First-principles data

SevenNet-0 (machine-learned potential) gives Al2 As3 Ga2 P1 (space group Fmm2, #42) a cell volume per atom of 22.9 A^3/atom.
DFT-LDA gives Lu3AlO6 (space group R-3) a hole effective mass (harmonic mean over directions) of 1.956 m0.
HSEsol gives a (001) surface slab of Li1 O2 Ti1 (~8 Å thick, outermost Ti replaced by Ni) a maximum atom-resolved spin moment of 1.705 μB.
optB88-vdW predicts that As1 Br2 Pb2 Rb1 (space group P-6m2, #187) (remark: doubtful: the gap is so narrow that the bands may be inverted) has a hole effective mass (harmonic mean over directions) of 0.401 m0.
HSE06@PBE predicts that Hf2 S6 Zr1 (space group C2/m, #12) has a theoretical E_g^dir of 1.967 eV.
r2SCAN meta-GGA predicts that NbNi3 (space group Pmmn) has an electronic density of states near the Fermi level (within about 0.4 eV) of 0.620 states/eV per atom.
DFT (PBEsol) predicts that a V_Zr^{0} center in Cu1 Ta1 Zr1 (space group I4mm, #107) (27-site supercell, all Δμ = 0 relative to the elemental phases) has an energy of formation of 2.15 eV.
MACE-MPA-0 (machine-learned potential) gives a sheet of MnSnH3 (space group Cmcm) (1 layer) (remark: doubtful: it includes the strain energy of another functional's geometry) a formation energy per atom of 0.15 eV atom⁻¹.
WC gives a Co1 Fe2 Ni1(100) slab (space group Pmma, #51) (7.0-Å-thick slab) a magnetic moment of 1.91 Bohr magnetons per atom.
r2SCAN meta-GGA gives an Al5 Ni4 Pt1(110) slab (space group P4/mmm, #123) (4.1-Å-thick slab) an electronic density of states near the Fermi level (within about 0.2 eV) of 0.685 states/eV per atom.
DFT (PBEsol) predicts that a H_i^{0} center in Ge1 O6 Si2 (space group C2, #5) (36-atom simulation cell) has a net spin magnetization integrated over the cell of 1 μB.
DFT (PBE) predicts that Br2 Cs1 I2 K2 Rb1 (space group I-4m2, #119) has a m_e* of 0.38 m0.